Within DFT (r2SCAN), Cu2Pt8Ti (C2/m) is found to have an interband ε2 (0.5 eV) of 112, an interband ε2 (0.75 eV) of 82, an interband ε2 (1 eV) of 72, an interband ε2 (1.25 eV) of 60, an interband ε2 (1.5 eV) of 49 and an interband ε2 (2 eV) of 36. Al3AgSc4 (P4/mmm) was studied in DFT (r2SCAN), where its nearest neighbours (Sc–Al) equals 2.92 Å and its nearest neighbours (Sc–Ag) equals 2.95 Å.